DFT results

Calculations on CH3CH2CH/Ir(111) with r²SCAN+rVV10//rev-vdW-DF2 (remark: the same calculation in rev-vdW-DF2 missed its lab check) yield a ΔE_form (ref. CH4(g) and H2(g)) of 1.68 eV.
With RPBE-D3//r²SCAN+rVV10, we obtain for Zr(NMe2)4 adsorbed on bare rutile TiO2(110) (coverage 0.87 per nm², reacted: split into ZrC6H18N3 (on O and Ti) and C2H6N (on Ti), 1 Zr-N bond opened) (remark: not checked against measurements; depends on the slab's thickness; other products may be lower) a reactive adsorption energy relative to the gas-phase molecule (negative = exothermic) of -3.53 eV.
With r²SCAN-D4//PBE0-D3(BJ), we obtain for the gas-phase reaction Rh(iPr-amd)(cod) → Rh(iPr-amd) + cod (cod: 1,5-cyclooctadiene, iPr-amd: N,N'-diisopropylacetamidinato) (remark: not checked against measurements; the functionals disagree widely; a ground state's spin is unsure) a DH_298 (bond dissociation enthalpy) of 388.8 kJ mol⁻¹.
With r²SCAN + transition-state theory with a kT/h prefactor, we obtain for trivalent Si center back-bonded to two Si atoms and one O atom near the Si(001)/SiO2 interface (1.2 Å into the Si from interface 1, total charge -1, reaction: Si-H → H in one of that atom's back bonds) (remark: one path at one site in one model; a carrier stays in the bands, so the reacting atoms have another charge; the same calculation in HSE06 missed its lab check) a log10 kf (kf in s⁻¹, ZPE-corrected) at 125 °C of -11.5 and a log10 kf (kf in s⁻¹, ZPE-corrected) at 400 °C of -1.3.
Calculations on the aqueous cleavage of the Hf-O bond of Hf(OH)3-OZr(OH)3 (a cluster model of doped or mixed HfO2) by H3PO4 (3 further explicit waters, etchant at 1 mol/L, a path on which the metal first binds the new group) with LC-ωPBE-D3(BJ)/SMD//B3LYP-D4 (remark: this method missed its lab check; in ωB97M-V/SMD it lies below a neighboring minimum, so is no barrier from that side; includes the metal's uptake of water; the metal may hold too few waters; forms with a further bridge, which can be much lower, were left out) yield a ΔG(isolated reactants → TS4 with 2 H transfers) at 25 °C of -103.9 kJ mol⁻¹ and a ΔG of TS5 (Hf–O cleavage) vs. separated reactants at 25 °C of -85.9 kJ mol⁻¹.
With HSE, we obtain for interstitial H near the interface of amorphous SiO2 on amorphous InGaZnO4 (1.9 Å into the amorphous InGaZnO4 from interface 2, bonded to 1 O at charge +1, bonded to 1 O at charge -1) (remark: one site in one model; one charge is only metastable; the glass itself may hold the carrier; the H stays a proton, with its electrons on the stack's own atoms; this method missed its lab check) a (+1/-1) charge transition level above the a-InGaZnO4 VBM of 3.25 eV, an EC − Et (+1/-1, a-InGaZnO4) of -0.63 eV, a (+1/-1) charge transition level above the a-SiO2 VBM of 4.42 eV and an EC − Et (+1/-1, a-SiO2) of 3.06 eV.
Calculations on AlH3(N(CH3)3)* decomposition to AlH3* and N(CH3)3* over Co(0001) with rev-vdW-DF2 (remark: this method puts whole depositions too far uphill) yield an energy of reaction with all species adsorbed separately of 0.85 eV.
Calculations on TiCl4 adsorbed on hydroxylated monoclinic ZrO2(001), with 7.5 bridging OH per nm² (coverage 0.93 per nm², intact) with HSE06-D3//r²SCAN+rVV10 (remark: not checked against measurements; at best metastable, as a reacted form is lower in r2SCAN+rVV10) yield an adsorption energy E_ads (negative = exothermic) of -2.44 eV.
Calculations on an O atom (bonded to 2 In, 1 Ga and 1 Zn; to 1 In, 1 Ga and 1 Zn without the defect; 2.62 Å from the defect) at interstitial H (charge -1; as H on metal; nearest metals Ga at 1.5 Å, Ga at 2.8 Å, Zn at 3.0 Å, Ga at 3.1 Å and Zn at 3.7 Å) in InGaZnO4 in a low-density amorphous state at 5.24 g/cm³ with LAK on r²SCAN geometries (remark: such values missed their lab check; a learned potential made the glass; usually not the lowest form at this charge) yield a ¹⁷O quadrupolar coupling constant C_Q of 0.83 MHz.
With RPBE ΔSCF on r²SCAN+rVV10 geometries, we obtain for a C atom (bonded to 3 H and N) of intact adsorbed MeNH2 on adsorbate-free Cu(111) (adsorption density 1.14 nm⁻²) (remark: its lab check passed, but had no case like this) a C 1s BE (vs. EF, one-point calibration to experiment) of 285.99 eV.
Calculations on tricarbonyl(trimethylenemethane)ruthenium adsorbed on a full inhibitor layer of benzotriazole (bound by benzotriazole + NH2* → C6H4N3* + NH3; 3.4 per nm²), less one molecule per cell, on amorphous Si3N4 surface with 4.3 NH2 nm⁻² and 4.3 NH nm⁻² (1.16 nm² supercell, gas pressure 10 Pa) with transition-state theory on HSE06-D3(BJ)//r²SCAN+rVV10 (remark: not checked against measurements; one patch of a glass that a learned potential made; the slab has a lower form; with estimated vibrations) yield a log10 of the equilibrium fractional coverage by the intact molecule at 250 °C, ignoring reactions of -7.3.
With RPBE, we obtain for atomic O adsorbed on TiN(111), with a full layer of O in the places of the next N (1.08/nm² coverage) (remark: not checked against measurements; an idealized termination; a bond of the surface opens) an adsorption energy E_ads (negative = exothermic) of -5.44 eV and an adsorption energy referenced to half a gas-phase O2 molecule of -2.54 eV.